Calculated properties

CH₃ adsorbed at the fluorinated (0001) face of α-Al₂O₃, 15.3 bridging F per square nanometre, associative (non-dissociative) adsorption at 0.73 nm⁻² by r2SCAN+rVV10 => sum of the net atomic Bader charges over the adsorbate 0.02 e, vacuum-level change caused by the adsorbate -0.02 eV, absolute Hirshfeld spin moment of the adsorbate 0.95 μB
Lu- and Nb-codoped o-ZrO₂ (Pca2₁), Lu at 12.5% and Nb at 12.5% of the cation sublattice, zero external stress, random alloy modelled by one Zr₂₄Lu₄Nb₄O₆₄ SQS by r2SCAN+rVV10 => mean Bader charge on Lu atoms 2.22 e, mean Bader charge on Zr atoms 2.69 e, mean Bader charge on Nb atoms 2.88 e, mean Bader charge on O atoms -1.33 e
fluorinated monoclinic-phase HfO₂(1̄11) in a rearranged configuration carrying F, with O atoms replaced at an areal density of 3.1 nm⁻², each by 2 F, cell area 1.31 nm² by rev-vdW-DF2//r2SCAN+rVV10 (remark: a rebuilt layer, which a real surface needn't reach) => vacuum potential energy step change from the unmodified surface, relative to the deep-slab potential -0.16 eV
amorphous SiO₂ with 4.1 OH/nm², band of the antisymmetric Si-Cl stretch of Cl bonded to Si (3 modes per cell) at the reacting site after the step O-H* + Si2Cl6 → O-Si(SiCl3)Cl2* + HCl (SiCl3 = trichlorosilyl), simulation cell of 1.5 nm² by rev-vdW-DF2 (remark: such values missed their lab check in r2SCAN+rVV10; one small patch, and a learned potential made the glass; the product may have lower forms) => intensity-weighted mean harmonic frequency 574 cm⁻¹
cleavage of the In–O bond by H₃PO₄ in water for the In(OH)F(H₂O)-OIn(OH)₂(H₂O) cluster model of In₂O₃, 3 extra explicit H2O, [etchant] = 1 M, incoming ligand coordinates to the metal first by ωB97M-V/C-PCM//B3LYP-D4 (remark: this method missed its lab check; the change with temperature is unreliable; the metal has fewer neighbors than in many solids, so may react far more easily than its film; the metal may hold too few waters; ωB97M-V's barriers on metals are below measured ones; forms with a further bridge, which can be much lower, were left out) => log₁₀(k_TST/s⁻¹) per bond (80 °C, [etchant] = 1 M) 4.3, log₁₀(k_TST/s⁻¹) per bond (160 °C, [etchant] = 1 M) 5.9
gas-phase ion-pair formation e⁻ + SnCl3(acac) → SnCl3⁻ + acac⁺ (rearranged) + e⁻, acac: acetylacetonato by r2SCAN-D4//ωB97X-D3(BJ) (remark: not checked against measurements) => reaction threshold energy from thermochemistry at 0 K 7.44 eV
Si–O bond cleavage in Si(OH)F₂-OSiH₃ (a cluster model of SiO₂) by F⁻ in aqueous solution, 3 additional explicit water molecules, 1 M etchant, associative mechanism by ωB97M-V/SMD//B3LYP-D4 (remark: this method missed its lab check) => gas-phase electronic term ΔE‡_gas of the Gibbs energy of activation at 25 °C 55.2 kJ/mol, contribution of implicit solvation to the free energy of activation at 25 °C 5.4 kJ/mol, zero-point correction to the Gibbs free energy barrier at 25 °C -4.4 kJ/mol, thermal enthalpy contribution to the Gibbs free energy of activation at 25 °C -8.0 kJ/mol, −TΔS contribution to ΔG‡ at 25 °C 21.0 kJ/mol
H-transfer step from adsorbed BHCl₂ to the Mo(110) surface, BHCl₂* → BCl₂* + H* by optB88-vdW//rev-vdW-DF2 (remark: the same calculation in rev-vdW-DF2 missed its lab check) => transition-state energy relative to the adsorbed reactant 0.51 eV, saddle-point energy with respect to the gaseous reactant -1.80 eV